DFT results

Formula & Space group & Case & Functional & Result \\
\hline
Ca5Ag intermetallic & C2/m, #12 & (100) facet, t_film = 12.1 Å & r²SCAN & surface energy 0.53 J/m² \\
(110) thorium monoantimonide surface & Pm-3m, #221 & t_film = 16.2 Å & HSE06 & calculated band gap 0.00 eV \\
Ge7C & Pm, #6 & Al_Ge (site 3 of 7), substitution level 1/28 & r²SCAN & lattice constant a 6.320 Å; lattice constant b 3.770 Å; lattice constant c 6.636 Å; mean distance from the doped site to its nearest neighbour 1.995 Å; change in volume per atom -0.213 % \\
zirconium cobalt silicide (ZrCoSi) & P4/nmm, #129 & (100) facet, t_film = 13.0 Å & PBEsol & density of states within about 0.2 eV of the Fermi level 0.703 states/eV per atom \\